Simulation summary

## amorphous HfO2 surface bearing 6.7 OH groups per nm², reaction SiMe3(NEt2) → SiMe3* + NEt2* (with one of the surface's OH pulled off it and onto the Si, so that the unit has no bond to the surface; SiMe3(NEt2) = (diethylamino)trimethylsilane), A = 1.19 nm² per cell
r²SCAN+rVV10 results
remark: one patch of a glass that a learned potential made
dTS(Si–O) of the bond formed in the reaction: 1.76 Å
dTS(N–Hf) of the bond formed in the reaction: 2.29 Å
Si–N separation at the saddle point for the bond that breaks: 2.47 Å
lower bound on the imaginary frequency along the reaction coordinate at the transition state: 108 cm^-1

## amorphous Al2O3 surface bearing 7.2 OH groups per nm², reaction SiHCl3 → SiHCl2* + Cl* (with one of the surface's OH pulled off it and onto the Si, so that the unit has no bond to the surface), A = 1.11 nm² per cell
r²SCAN+rVV10 results
remark: one patch of a glass that a learned potential made; other bonds change too; the slab has a lower form
dTS(Si–O) of the bond formed in the reaction: 1.68 Å
dTS(Cl–Al) of the bond formed in the reaction: 3.04 Å
Si–Cl separation at the saddle point for the bond that breaks: 2.71 Å
lower bound on the imaginary frequency along the reaction coordinate at the transition state: 78 cm^-1

## native oxide of tungsten, modeled as amorphous WO3 with 4.1 OH per nm², reaction C5H13O2Si* + H2O → C5H14O3Si + H* at a full inhibitor layer of trimethoxy(propyl)silane (bound by Si(nPr)(OMe)3 + H* → SiC5H13O2* + CH4O; 2.0 per nm²), A = 1.46 nm² per cell
r²SCAN+rVV10 results
remark: one patch of a glass that a learned potential made
dTS(Si–O) of the bond formed in the reaction: 1.81 Å
dTS(H–O) of the bond formed in the reaction: 2.02 Å
O–H separation at the saddle point for the bond that breaks: 0.98 Å
Si–O separation at the saddle point for the bond that breaks: 2.14 Å
lower bound on the imaginary frequency along the reaction coordinate at the transition state: 65 cm^-1
ZPE correction to ETS (reference: separated reactants): 0.11 eV